| formula | symmetry | case | theory | remark | result |
|---|---|---|---|---|---|
| MgCu2GeSe4 | I-42m | -1.5% uniaxial strain along [001] | MVS | - | calculated bandgap 1.08 eV |
| monoclinic Ba3MoO6 | C2/m, No. 12 | - | hybrid DFT (HSE06) | - | calculated bandgap 3.31 eV |
| Ba3Sb2O8 | R-3m | - | r2SCAN+D3(BJ) | - | calculated bandgap 3.65 eV |
| hexagonal Ba3BSbO3 | P63/mmc, No. 194 | - | hybrid DFT (HSE06) | - | calculated smallest valence-to-conduction band gap at the same k-point 2.452 eV |
| orthorhombic Be2Cd3STe4 | Imm2, No. 44 | - | DFT (PBEsol) | - | ΔEf -0.42 eV atom⁻¹ |
| monoclinic YAlN2 | C2/m, No. 12 | - | DFT (PBEsol) | - | cell volume per atom 13.8 Å3/atom |
| tetragonal Pt4Si | I4/m, No. 87 | - | TM | - | ΔEf -0.25 eV atom⁻¹ |
| In3Ga3SSe5 | Cm | - | HISS | - | calculated smallest valence-to-conduction band gap at the same k-point 1.871 eV |
| monoclinic AgHgInS3 | Cm, No. 8 | - | HISS+SOC | doubtful | harmonic mean of the directional hole effective masses 0.399 m0 |
| rhombohedral CaZnAsH | R-3m, No. 166 | - | DFT (PBEsol) | - | B0 60 GPa |
| monoclinic KRb3Li2Bi2 | Pm, No. 6 | - | DFT (PBEsol) | - | electron band mass 0.10 m0 |
| SnSi3 | P-4m2 | - | PET-MAD-S 1.6 (machine-learned potential) | - | cell volume per atom 23.5 Å3/atom |
| trigonal La2S2Te | P-3m1, No. 164 | - | PET-OMat-S (machine-learned potential) | - | ΔEf -2.05 eV atom⁻¹ |
| orthorhombic CdHgZnSe3 | Imm2, No. 44 | - | DFT (PBEsol) | - | B0 56 GPa |
| trigonal BaMgPd2In2 | P-3m1, No. 164 | - | DFT (PBEsol) | - | B0 59 GPa |
| SrCaMgS3 | C2/c | on the lattice of SrCaMgSe3 | PET-OMat-S (machine-learned potential) | without LO-TO splitting | top zone-centre optical mode 246 cm-1 |
| Sc2NbAlC | P4/mmm | on the lattice of Sc2ZrAlC | DFT (r2SCAN) | - | bulk resistivity × MFP, c direction 11.73 10⁻¹⁶ Ω m² |
| Hf5ScRu4Ga2 | I4/mmm | - | r2SCAN+D3(BJ) | - | cell volume per atom 17.0 Å3/atom |
| Pt5Ni | P4/mmm | - | hybrid DFT (HSE06) | - | DOS near EF (about ±0.2 eV) 0.547 states/eV per atom; spin polarization ratio near the Fermi energy -44.45 %; max. atomic spin moment ms 1.336 Bohr magnetons |
| CdTi2O5 | Cmcm | - | DFT (PBEsol) | - | calculated bandgap 2.94 eV |
| orthorhombic Cd3ZnTe3S | Pmm2, No. 25 | uniaxially strained by -2% along [001] | Stillinger-Weber (force field) | without LO-TO splitting | top zone-centre optical mode 388 cm-1 |
| tetragonal Sr3Lu2Ag2O5Se2 | I4/mmm, No. 139 | - | DFT (r2SCAN) | - | electron band mass 0.32 m0 |
| monoclinic Ca3Ga2As4 | C2/c, No. 15 | - | r2SCAN0 | - | cell volume per atom 24.1 Å3/atom |
| monoclinic Y2In2Se5S | Cm, No. 8 | -4.5% [001] uniaxial strain, lateral dimensions fixed | PET-OMat-S+D3(BJ) (machine-learned potential) | - | energy relative to the unstrained structure 13.63 meV per atom; uniaxial tensile stress (negative in compression) -3.536 GPa |